First-principles data

[HSE06] RhBr3, sheet: calculated largest gap near E_F = 2.938 eV, calculated gap between the highest occupied and lowest unoccupied levels = 2.938 eV
[HSE06] bcc wolfram, Na_W defect, 1 out of 32: density of states N(E) averaged over approximately E_F ± 0.4 eV = 0.323 states/eV per atom
[HSE06] La2Cu6P3 [#189], (10-10) slab, 6.2 Å thick: work function = 2.72 eV
[r2SCAN] Sr2OTe [#63], (110) slab, 12.2 Å thick: IP = 4.52 eV
[HSE12s] L12 Ni3Ge, Zn_Ge defect, 1 out of 8: density of states N(E) averaged over approximately E_F ± 0.4 eV = 0.472 states/eV per atom
[PET-OMAD-S (machine-learned potential)] 2H-barium nickel trioxide: elastic constant C44 = 1.09 GPa, ν_VRH = 0.394
[r2SCAN] Ga4Al2P3Sb3 [#6], neutral Vac_P defect (site 1 of 3), supercell size: 24 atoms, reference: pure elements: ΔE_f = 3.38 eV
[PBEsol] TaWO4, film, in (100) orientation,, thickness ≈ 8 Å, indexed as {001} in the underlying tetragonal cell, Mo substituted for the outermost Ta: average nearest-neighbor distance = 1.948 angstrom, vertical distance between the top and bottom atoms = 7.040 angstrom, d_NN between a substituted site and the rest of the film = 1.936 angstrom
[HSE06] Ag4CuAl3 [P2/m], (110) surface, 7.4 Å film: calculated bandgap = 0.00 eV
[PBEsol] MgCuMn3O8 [#12], Bi_Mn defect (site 1 of 2), 1 out of 6 (remark: doubtful): energy of substitution = 0.66 eV
[HISS+SOC] MgPd3P, (010) film, about 8 Å thick (on the ordered crystal's own axes), with Zn for the outermost Mg: density of states N(E) averaged over approximately E_F ± 0.2 eV = 0.333 states/eV per atom
[LDA] UNi2Al3 [#65], La_U defect, 1 out of 6: density of states N(E) averaged over approximately E_F ± 0.4 eV = 1.145 states/eV per atom, spin polarisation in the vicinity of the Fermi level = 8.61 %, net spin magnetisation per cell = 1.557 Bohr magnetons, maximum site-projected spin moment = 1.598 Bohr magnetons